First-principles data

the HO₂⁻-mediated cleavage of the Si-N bond of the silicon nitride cluster model Si(NH₂)₂F-N(SiH₃)₂ in water, the O-O bond of HO₂⁻ staying intact (extra explicit waters: 3, etchant: 1 M, mechanism: associative) was studied in ωB97M-V/C-PCM//B3LYP-D4 (remark: this method missed its lab check; probably overstates the barrier, as another protonated group would leave first; ωB97M-V's Si-N barriers are far below those from measured etch rates), where its effective activation Gibbs energy at 25 °C (maximum rise above the lowest preceding minimum, reactants included) equals 80.7 kJ mol⁻¹ and its log10(k_Eyring/s⁻¹) per bond at 25 °C with 1 mol/L etchant equals -1.3. acid hydrolysis of the Al–As bond in the AlAs cluster model Al(OH)₂(H₂O)-AsH₂ by aqueous H₃O⁺ (hydrolytic alternative pathway (not the lowest found), 3 added explicit waters, etchant concentration 1 M) was studied in r²SCAN-D4/SMD//B3LYP-D4 (remark: this method missed its lab check; the metal has fewer neighbors than in many solids, so may react far more easily than its film; the metal may hold too few waters; ωB97M-V's barriers on metals are below measured ones), where its effective activation Gibbs energy at 25 °C (maximum rise above the lowest preceding minimum, reactants included) equals 38.7 kJ mol⁻¹. Ga–N bond rupture by aqueous H₃PO₄ attack on the [Ga(OH)₃–NH₂]⁻ cluster used to model GaN in alkali (3 additional explicit water molecules, 1 M etchant, pathway in which the metal first binds the incoming group) was studied in r²SCAN-D4/SMD//B3LYP-D4 (remark: this method missed its lab check; the metal has fewer neighbors than in many solids, so may react far more easily than its film; the metal may hold too few waters; ωB97M-V's barriers on metals are below measured ones), where its effective activation Gibbs energy at 25 °C (maximum rise above the lowest preceding minimum, reactants included) equals 28.8 kJ mol⁻¹ and its log10(k_Eyring/s⁻¹) per bond at 25 °C with 1 mol/L etchant equals 7.7. Within ωB97M-V/SMD//B3LYP-D4, Si-H bond cleavage in SiH(SiH₃)(OH)-H (Si cluster model) by aqueous HF (extra explicit waters: 3, etchant: 1 M, mechanism: associative) (remark: this method missed its lab check) is found to have an effective activation Gibbs energy at 25 °C (maximum rise above the lowest preceding minimum, reactants included) of 64.3 kJ mol⁻¹, a log10(k_Eyring/s⁻¹) per bond at 25 °C with 1 mol/L etchant of 1.5 and a dilute-limit log k at 25 °C (k = second-order Eyring rate constant per bond in M⁻¹ s⁻¹) of 1.5. Within r²SCAN-D4/SMD//B3LYP-D4, the rupture of the Si–N linkage upon H₂F₃⁻ attack on Si(NH₂)F₂–N(SiH₃)₂ (a molecular model of silicon nitride) in aqueous media (extra explicit waters: 3, etchant: 1 M, mechanism: associative) (remark: this method missed its lab check; ωB97M-V's Si-N barriers are far below those from measured etch rates) is found to have an effective activation Gibbs energy at 25 °C (maximum rise above the lowest preceding minimum, reactants included) of 25.4 kJ mol⁻¹ and a log10(k_Eyring/s⁻¹) per bond at 25 °C with 1 mol/L etchant of 8.4. aqueous hydrolysis of Si(OH)₃-OH at the Si–O linkage (4 additional explicit water molecules, pure water, associative mechanism) was studied in LC-ωPBE-D3(BJ)/SMD//B3LYP-D4 (remark: this method missed its lab check), where its effective activation Gibbs energy at 25 °C (maximum rise above the lowest preceding minimum, reactants included) equals 86.6 kJ mol⁻¹ and its lg(k/s⁻¹) per bond from Eyring theory in pure H2O at 25 °C equals -2.4. Within ωB97M-V/SMD//B3LYP-D4, Si–H bond oxidation in SiH₂(OH)-H by aqueous H₂O₂ (3 more waters included explicitly, 1 mol dm⁻³ etchant, oxidation proceeds stepwise) (remark: this method missed its lab check) is found to have an effective activation Gibbs energy at 25 °C (maximum rise above the lowest preceding minimum, reactants included) of 116.4 kJ mol⁻¹, a log10(k_Eyring/s⁻¹) per bond at 25 °C with 1 mol/L etchant of -7.6 and a dilute-limit log k at 25 °C (k = second-order Eyring rate constant per bond in M⁻¹ s⁻¹) of -7.6. Within DLPNO-CCSD(T)/CBS//B3LYP-D4 plus ωB97M-V/SMD solvation, the aqueous cleavage of the Si-N bond of SiF3-NHSiH3 (a cluster model of silicon nitride) by H3PO4 (1 further explicit water, etchant at 1 mol/L, associative path) (remark: this method missed its lab check; ωB97M-V's Si-N barriers are far below those from measured etch rates) is found to have an effective activation Gibbs energy at 25 °C (maximum rise above the lowest preceding minimum, reactants included) of 49.7 kJ mol⁻¹ and a log10(k_Eyring/s⁻¹) per bond at 25 °C with 1 mol/L etchant of 4.1. Within PBE0-D3(BJ)/SMD//B3LYP-D4, the reaction of aqueous OH⁻ with Si(SiH₃)₃-Br (a cluster model of Si after halogen etching) that breaks the Si-Br bond (reactants plus 4 explicit H2O, etchant conc. 1 M, direct non-adduct route) (remark: this method missed its lab check; rough, as its top isn't a saddle) is found to have an effective activation Gibbs energy at 25 °C (maximum rise above the lowest preceding minimum, reactants included) of 35.8 kJ mol⁻¹ and a log10(k_Eyring/s⁻¹) per bond at 25 °C with 1 mol/L etchant of 6.5. Si–Br bond cleavage by F⁻ in Si(SiH₃)₃–Br (a cluster model of halogen-etched silicon) in aqueous solution (extra explicit waters: 6, etchant: 1 M, mechanism: associative) was studied in ωB97M-V/SMD//B3LYP-D4 (remark: this method missed its lab check; rough, as its top isn't a saddle), where its effective activation Gibbs energy at 25 °C (maximum rise above the lowest preceding minimum, reactants included) equals 20.9 kJ mol⁻¹, its log10(k_Eyring/s⁻¹) per bond at 25 °C with 1 mol/L etchant equals 9.1 and its dilute-limit log k at 25 °C (k = second-order Eyring rate constant per bond in M⁻¹ s⁻¹) equals 9.1. Within ωB97M-V/C-PCM//B3LYP-D4, Si–Ge oxidation by H₂SO₅(aq) in SiGe modeled as the SiH(GeH₃)₂-GeH₃ cluster (3 extra waters included explicitly, relative to the preassociated etchant at 1 M, single-step oxidation path) (remark: this method missed its lab check; another saddle is lower in this method; ωB97M-V's barriers for Ge and SiGe are far above those from measured etch rates) is found to have an effective activation Gibbs energy at 25 °C (maximum rise above the lowest preceding minimum, reactants included) of 163.6 kJ mol⁻¹ and a base-10 logarithm of the per-bond Eyring rate in s⁻¹ at 25 °C and a pre-associated etchant concentration of 1 mol L⁻¹ of -15.9. the aqueous cleavage of the Si-O bond of Si(OH)F2-OSi(OH)3 (a cluster model of SiO2) by H2F3⁻ (3 further explicit waters, etchant at 1 mol/L, an alternative to the lowest path found, associative path) was studied in LC-ωPBE-D3(BJ)/SMD//B3LYP-D4 (remark: this method missed its lab check), where its effective activation Gibbs energy at 25 °C (maximum rise above the lowest preceding minimum, reactants included) equals 31.7 kJ mol⁻¹. Within PBE0-D3(BJ)/SMD//B3LYP-D4, aqueous-phase oxidation of the Ge-Ge bond of GeH₂(OH)-GeH₃ (Ge cluster model) by H₂O₂ + NH₃ (3 extra waters included explicitly, relative to the preassociated etchant at 1 M, single-step oxidation path) (remark: this method missed its lab check; ωB97M-V's barriers for Ge and SiGe are far above those from measured etch rates) is found to have an effective activation Gibbs energy at 25 °C (maximum rise above the lowest preceding minimum, reactants included) of 99.5 kJ mol⁻¹ and a base-10 logarithm of the per-bond Eyring rate in s⁻¹ at 25 °C and a pre-associated etchant concentration of 1 mol L⁻¹ of -4.6. Within ωB97M-V/SMD//B3LYP-D4, Si-O bond rupture in the Si(CH₂OH)(OH)₂-OSiH₃ model cluster by H₃PO₄-assisted water attack in aqueous solution, representing a low-k film or a silane monolayer (3 additional explicit water molecules, 1 M etchant, associative pathway, not the lowest path found) (remark: this method missed its lab check; a structure keeps a stray imaginary mode) is found to have an effective activation Gibbs energy at 25 °C (maximum rise above the lowest preceding minimum, reactants included) of 78.0 kJ mol⁻¹. the breaking of the Zr-O bond by HCl(aq) in zirconium silicate modeled as the cluster ZrF₃-OSi(OH)₃ (pathway with the new ligand coordinating to the metal first, 3 additional explicit waters, preformed etchant complex at 1 mol/L) was studied in LC-ωPBE-D3(BJ)/SMD//B3LYP-D4 (remark: this method missed its lab check; the metal has fewer neighbors than in many solids, so may react far more easily than its film; the metal may hold too few waters; ωB97M-V's barriers on metals are below measured ones; forms with a further bridge, which can be much lower, were left out), where its effective activation Gibbs energy at 25 °C (maximum rise above the lowest preceding minimum, reactants included) equals 42.5 kJ mol⁻¹ and its base-10 logarithm of the per-bond Eyring rate in s⁻¹ at 25 °C and a pre-associated etchant concentration of 1 mol L⁻¹ equals 5.3. the Si–N bond-breaking reaction of Si(OH)₃-NH₂ (a cluster representing silicon nitride) with F⁻ and NH₄⁺ in water (3 additional explicit water molecules, 1 M preassociated etchant, alternative associative pathway, not the lowest path found) was studied in r²SCAN-D4/SMD//B3LYP-D4 (remark: this method missed its lab check; ωB97M-V's Si-N barriers are far below those from measured etch rates), where its effective activation Gibbs energy at 25 °C (maximum rise above the lowest preceding minimum, reactants included) equals 38.6 kJ mol⁻¹. Within ωB97M-V/SMD//B3LYP-D4, Si–O bond scission in aqueous Si(OSiH₃)(OH)₂-OH, a molecular model of SiO₂, by H2O with the aid of H₃PO₄ (3 additional explicit water molecules, 1 M etchant, associative pathway, not the lowest path found) (remark: this method missed its lab check; the vibrations don't confirm a saddle) is found to have an effective activation Gibbs energy at 25 °C (maximum rise above the lowest preceding minimum, reactants included) of 80.1 kJ mol⁻¹. Si–Ge bond scission in aqueous Si(GeH₃)₂(OH)-GeH₃, a molecular model of SiGe, by H2O with the aid of NH₃ (3 additional explicit water molecules, 1 M etchant, associative pathway, not the lowest path found) was studied in r²SCAN-D4/SMD//B3LYP-D4 (remark: this method missed its lab check; ωB97M-V's barriers for Ge and SiGe are far above those from measured etch rates), where its effective activation Gibbs energy at 25 °C (maximum rise above the lowest preceding minimum, reactants included) equals 50.5 kJ mol⁻¹. Within PBE0-D3(BJ)/SMD//B3LYP-D4, the aqueous cleavage of the Si-Ge bond of Si(OH)-Ge at a corner of a ten-atom cage cut from silicon and capped with H, as on a (111) face, with Si elsewhere (a cluster model of SiGe) by OH⁻ (reactants plus 3 explicit H2O, etchant conc. 1 M, direct non-adduct route) (remark: this method missed its lab check; ωB97M-V's barriers for Ge and SiGe are far above those from measured etch rates) is found to have an effective activation Gibbs energy at 25 °C (maximum rise above the lowest preceding minimum, reactants included) of 68.3 kJ mol⁻¹ and a log10(k_Eyring/s⁻¹) per bond at 25 °C with 1 mol/L etchant of 0.8. the reaction in which H₃PO₄ cleaves the Hf–N bond of Hf(OH)₃-NHHf(OH)₃, a model fragment of an oxidised hafnium nitride surface, in an aqueous medium (pathway other than the lowest located, new ligand first coordinates at the metal center, 3 additional waters treated explicitly, 1 molar etchant) was studied in ωB97M-V/SMD//B3LYP-D4 (remark: this method missed its lab check; the metal has fewer neighbors than in many solids, so may react far more easily than its film; the metal may hold too few waters; ωB97M-V's barriers on metals are below measured ones; forms with a further bridge, which can be much lower, were left out), where its effective activation Gibbs energy at 25 °C (maximum rise above the lowest preceding minimum, reactants included) equals 77.5 kJ mol⁻¹. Within PBE0-D3(BJ)/SMD//B3LYP-D4, F⁻-induced Si–N bond scission in SiF₃-N(SiH₃)₂ (a cluster representing silicon nitride) in water (extra explicit waters: 4, etchant: 1 M, mechanism: associative) (remark: this method missed its lab check; ωB97M-V's Si-N barriers are far below those from measured etch rates) is found to have an effective activation Gibbs energy at 25 °C (maximum rise above the lowest preceding minimum, reactants included) of 49.8 kJ mol⁻¹ and a log10(k_Eyring/s⁻¹) per bond at 25 °C with 1 mol/L etchant of 4.1. the aqueous cleavage of the Si-O bond of Si(GeH3)3-OH (a cluster model of SiGe) by water (3 further explicit waters, in pure water, associative path) was studied in ωB97M-V/SMD//B3LYP-D4 (remark: this method missed its lab check), where its effective activation Gibbs energy at 25 °C (maximum rise above the lowest preceding minimum, reactants included) equals 84.1 kJ mol⁻¹ and its lg(k/s⁻¹) per bond from Eyring theory in pure H2O at 25 °C equals -1.9. Within ωB97M-V/C-PCM//B3LYP-D4, H₃O⁺-promoted acid hydrolysis of the B–O bond of the B(OH)₂–OSi(OH)₃ cluster in water (model of borosilicate glass) (6 additional explicit water molecules, 1 M etchant, associative pathway, not the lowest path found) (remark: this method missed its lab check; probably too high, as the hydronium must stay beside the bond) is found to have an effective activation Gibbs energy at 25 °C (maximum rise above the lowest preceding minimum, reactants included) of 64.5 kJ mol⁻¹. Within PBE0-D3(BJ)/SMD//B3LYP-D4, the aqueous scission of the silicon–oxygen bond in Si(OH)₃-OSi(OSiH₃)₃ (a molecular model for SiO₂) by HF in the presence of H₃O⁺ (3 additional explicit water molecules, 1 M preassociated etchant, alternative associative pathway, not the lowest path found) (remark: this method missed its lab check) is found to have an effective activation Gibbs energy at 25 °C (maximum rise above the lowest preceding minimum, reactants included) of 60.9 kJ mol⁻¹.